Simulation summary

monoclinic CaGeSi (No. 12) by DFT (r2SCAN) → average volume per atom 23.1 A^3/atom
monoclinic ordered Rb0.2K0.8Cl (No. 12) by r2SCAN+rVV10 → average volume per atom 31.2 A^3/atom
ErTmH2I4 (P-6m2) by r2SCAN+rVV10 → average volume per atom 25.7 A^3/atom
Cs3K3SrI8 (R-3m) by r2SCAN+rVV10 → average volume per atom 51.6 A^3/atom